Computed values

ScZrCu$_{4}$Ga$_{2}$ (P-6m2), (11-20) surface, 8.3 Å slab; PBEsol; theoretical electronic band gap 0.0 eV